Calculations on Al₃B₅N₈ in Amm2 (4 GPa) with r2SCAN+rVV10 yield a volume of 9.9 Å³ per atom. With DFT (PBE), we obtain for PbAg₄SrO₄ in C2 (+3% equibiaxial strain in (010), other strain components zero) a calculated band gap of 1.87 eV. Calculations on AsCuS2 in P3m1 with WC yield a lowest optical phonon at the zone centre (negative if imaginary) of 56.64 cm⁻¹. Calculations on SnTl₄S₄ in P-43m with GW (G₀W₀@PBE) yield a calculated band gap of 1.56 eV. In experiments on SnTl4S4 (monoclinic), the band gap is 2.0 eV. With LAK, we obtain for rutile SnO₂ in P4₂/mnm ((001) biaxial strain, ε = +0.5%) an electron effective mass of 0.21 electron masses. In the lab, unstrained SnO2 (P42/mnm) shows an electron mass of 0.3 m_e (density-of-states). With CHGNet 0.3.0+D3(BJ) (machine-learned potential), we obtain for HfSrO₃ in P4/mbm (-0.75% [110] uniaxial strain) a volume of 13.6 Å³ per atom. Calculations on marcasite-type OsP2 in Pnnm with DFT (r2SCAN) yield a lowest optical phonon at the zone centre (negative if imaginary) of 157.9 cm⁻¹. With DFT (PBEsol), we obtain for In in R-3m a density of 7.330 g/cm³. Experiment gives In (tetragonal, I4/mmm) a density of 7.29 g/cm³ (calculated from X-ray cell). With DFT (PBEsol), we obtain for SnTiBa₂O₆ in P4/mmm (uniaxially strained by +3% along [100], zero transverse strain) a calculated band gap of 2.06 eV. Calculations on Al₄ZnAg₂Pd in Amm2 ((010) biaxial strain, ε = -1.6%) with DFT (PBEsol) yield a lattice constant a of 8.076 Å, a lattice constant b of 3.049 Å, a lattice constant c of 10.15 Å, a density of 6.581 g/cm³, a mean distance to the nearest neighbour of 2.609 Å and a shortest distance from Ag to its first shell of neighbours of 2.761 Å. Calculations on NiSe in P4₂/mmc (-1.5% [001] uniaxial strain) with PET-OMat-S (machine-learned potential) (remark: without LO-TO splitting) yield a highest zone-center phonon of 307 cm⁻¹. Calculations on MoIrO₅ in Pmma (+2.4% shear, axes [001] and [010]) with DFT (PBEsol) yield a density of states within about 0.4 eV of the Fermi level of 0.362 states/eV per atom, an energy relative to the unstrained cell of 1.396 meV/atom and a shear stress of 1.633 GPa. Calculations on GeSn₂C₂ in Imm2 (1.5 GPa) with rev-vdW-DF2 yield a longest distance from C to its first shell of neighbours of 1.885 Å and a change in volume of -2.414 %. With DFT (r2SCAN), we obtain for SnHfPb₂O₆ in P4/mmm a density of 9.696 g/cm³, a mean distance to the nearest neighbour of 2.210 Å, a lattice constant a of 4.116 Å, a lattice constant c of 8.164 Å and a mean distance from the Sn site to its 6 nearest neighbours of 2.045 Å. Calculations on ZnSnO₂ in P-4m2 with DFT (PBEsol) (remark: doubtful: it includes the strain energy of another functional's geometry) yield a formation energy of -1.09 eV per atom. With DFT (PBE), we obtain for Ge2Sn in P3m1 a lattice constant a of 4.267 Å, a lattice constant c of 21.25 Å, a density of 5.234 g/cm³, a mean distance to the nearest neighbour of 2.598 Å, a shortest distance from Ge to its first shell of neighbours of 2.525 Å and a longest distance from Ge to its first shell of neighbours of 2.705 Å. With DFT (PBEsol), we obtain for TiCaSiO₅ in C2/c ((100) biaxial strain, ε = +1.5%) a longest distance from O to its first shell of neighbours of 1.889 Å and a strain normal to the (100) plane of -0.578 %. Calculations on rhombohedral BiFeO3 in R3c (+2.25% biaxial strain in the (0001) plane, other dimensions held) with TPSS (remark: doubtful) yield an electron effective mass of 5.78 electron masses. With r2SCAN+rVV10, we obtain for Sc₂GeSiO₇ in Cm ((001) biaxial strain, ε = -1.6%) an energy relative to the unstrained cell of 3.764 meV/atom and a mean in-plane stress, positive in tension of -3.161 GPa. Calculations on SnC in P6₃/mmc with DFT (LDA) yield a formation energy of 1.33 eV per atom. With PBE+D3(BJ), we obtain for Al₂Se₂Te in R3m a density of states within about 0.2 eV of the Fermi level of 0.206 states/eV per atom. Calculations on Ti₂AgYO₆ in Pmn2₁ with SevenNet-0 (machine-learned potential) yield a bulk modulus of 140 GPa. With DFT (PBE), we obtain for a sheet of RuIrCl₆ a magnetic moment of 0.12 μB per atom. Calculations on PdPtFe₂ in I4/mmm with SevenNet-0 (machine-learned potential) yield a formation energy of -0.16 eV per atom. With DFT (PBE), we obtain for 19H-SiC in P3m1 (+0.5% biaxial strain in the (10-10) plane) an electron effective mass of 0.40 electron masses. As measured, unstrained SiC (phase not stated) has an electron mass of 0.6 m_e. Calculations on CoPdGe2 in Pmn21 with rSCAN yield a volume of 14.4 Å³ per atom. Calculations on Ga₂PAs in P3m1 (ordered P3m1 structure with 33% unlike-atom pairs) with PET-OMat-S (machine-learned potential) yield a formation energy of -0.37 eV per atom. Calculations on AlBNP in P-6m2 with PBE+D3(BJ) yield a lowest optical phonon at the zone centre (negative if imaginary) of 51.72 cm⁻¹. Calculations on InScY₂N₄ in R3m with DFT (PBEsol) yield a static dielectric constant of 52.7. With DFT (r2SCAN), we obtain for famatinite-type Cu₃AsSe₄ (+0.75% [001] uniaxial strain) a density of states within about 0.2 eV of the Fermi level of 0.286 states/eV per atom. Calculations on As2SiO5 in Cmc21 (on the lattice of Sb2SiO5) with AM05 yield a calculated band gap of 3.18 eV. With MACE-MPA-0 (machine-learned potential), we obtain for CrMoO₄ in Cmm2 (remark: doubtful: it relaxed to a cell whose proportions differ from the given one's by over 8%) a volume of 11.2 Å³ per atom.